| crystal | method | BDE at 298 K [kJ/mol] | reaction free energy at 298 K and 1 bar [kJ/mol] | reaction free energy at 500 K and 1 bar [kJ/mol] | reaction free energy at 700 K and 1 bar [kJ/mol] |
|---|---|---|---|---|---|
| gas-phase reaction SiH3(OH) → SiH2(OH) + H | ωB97M-V//PBE0-D3(BJ) | 389.4 | 353 | 328 | 302 |